{"compound": "amorphous HfO₂ surface bearing 6.7 OH groups per nm²", "system": "reaction O-H* + GeH4 → O-GeH3* + H2, 1.19 nm² slab cell, gas phase at 10 Pa", "method": "transition-state theory on r2SCAN+rVV10", "remark": "not checked against measurements; one patch of a glass that a learned potential made", "log10 of the frequency factor for desorption of the gaseous product in s⁻¹ at 250 °C": 12.8, "log10 k in s⁻¹ for the product desorption step at 250 °C": 12.9}
{"compound": "amorphous SiO₂ surface bearing 4.1 OH groups per nm²", "system": "reaction O-H* + SiH3Me → O-SiH2Me* + H2 (SiH3Me = methylsilane), 1.45 nm² slab cell, gas phase at 10 Pa", "method": "transition-state theory on r2SCAN+rVV10", "remark": "not checked against measurements; one patch of a glass that a learned potential made; the slab has a lower form", "log10 of the frequency factor for desorption of the gaseous product in s⁻¹ at 250 °C": 11.8, "log10 k in s⁻¹ for the product desorption step at 250 °C": 12.3}